Calculated properties

LC-ωPBE-D3(BJ)/SMD//B3LYP-D4 predicts that the aqueous cleavage of the Si-N bond of SiF3-NHSiH3 (a cluster model of silicon nitride) by acid hydrolysis with H3O⁺ (4 further explicit waters, etchant at 1 mol/L, associative path) (remark: this method missed its lab check; no saddle was found, so a constrained structure stands in for it; probably too high, as the hydronium must stay beside the bond) has a ΔG(TS3, Si–N cleavage) vs. separated reactants at 25 °C of 10.3 kJ/mol.
hybrid DFT (HSE06) gives polar orthorhombic (Pca21) HfO2 with La on 6.25% of the cation sites and V on 6.25% of the cation sites (stress-free, one quasi-random Hf28La2V2O64 cell, single domain, axis 1 the long one and 3 along the polarization as counted from fluorite) (remark: not checked against measurements; uncertain, as one strain is very soft) a piezoelectric tensor component d31 of -6.4 pm/V, a piezoelectric tensor component d32 of -1.7 pm/V, a piezoelectric tensor component d15 of 15.2 pm/V and a piezoelectric tensor component d24 of 11.9 pm/V.
ωB97M-V/SMD//B3LYP-D4 predicts that the aqueous cleavage of the Si-N bond of Si(NH2)3-N(SiH3)2 (a cluster model of silicon nitride) by OH⁻ with N(CH3)4⁺ (3 further explicit waters, etchant at 1 mol/L, its parts already together, associative path) (remark: this method missed its lab check; the change with temperature is unreliable; ωB97M-V's Si-N barriers are far below those from measured etch rates) has a Gibbs free energy barrier at 80 °C (largest rise from the reactants or any preceding minimum) of 62.7 kJ/mol and a lg(k/s⁻¹) per bond from Eyring theory at 80 °C and c(preassociated etchant) = 1 mol/L of 3.6.
DD-PBE0 on HSE06 geometries gives the C_O–Y_Al complex in corundum (aluminum(III) oxide) (charge +1, spin 1/2, about C1 symmetry, nucleus: O with 1 C at 1.54 Å and 3 Al at 1.88 to 2.07 Å, 1.54 Å from the atom with the most spin) (remark: a lower, rearranged state exists) a Fermi contact hyperfine coupling a_iso of ¹⁷O of -4.38 MHz, a ¹⁷O anisotropic hfi parameter (A∥ − a)/2 of -7.44 MHz, a nuclear quadrupole coupling constant of ¹⁷O of -8.52 MHz and a Voronoi atomic spin population ρ of 0.034 electrons.
DFT (r2SCAN) gives In substituting for Si near the a-SiO2/a-InGaZnO4 interface (4-coordinated site (all O) in amorphous SiO2, 0.9 Å away from interface 2) (remark: one site in one model; one charge is only metastable; includes a wider rearrangement of the stack; involves a charge at which the stack's own anions bond to each other; not converged with the cell's size; the same calculation in HSE06 missed its lab check) an ε(+1/0) − E_VBM, a-InGaZnO4 of -0.96 eV.
LAK on r2SCAN geometries predicts that bismuth-doped diamond (Fd-3m, 1.56% of C sites substituted, 2.8×10²¹ cm⁻³) (periodic neutral impurities, r2SCAN lattice of the undoped host, spin-orbit coupling neglected) (remark: not checked against measurements) has a calculated undoped band-gap energy Eg0 of 4.748 eV.
ωB97M-V/C-PCM//B3LYP-D4 gives the two-HF pathway for Si–N cleavage of the silicon nitride model cluster Si(NH2)F2-NHSiH3 in water (3 extra explicit H2O, [preassociated etchant] = 1 M, associative alternative to the lowest-energy path found) (remark: this method missed its lab check; rough, as a constrained structure stands in for a saddle; ωB97M-V's Si-N barriers are far below those from measured etch rates) a Gibbs free energy barrier at 25 °C (largest rise from the reactants or any preceding minimum) of 67.3 kJ/mol.
HSE06 on r2SCAN geometries gives P63mc ZnO containing 2.6×10²¹ cm⁻³ of P_Zn substitutional defects (6.25% of Zn sites) (periodic neutral dopants, r2SCAN lattice of the undoped material, dopant site symmetry m, SOC not included) (remark: not checked against measurements) an rms electron–impurity matrix element times supercell volume at momentum transfer 0.60 Å⁻¹, 1.05 eV from the band edge of 200 eV Å³.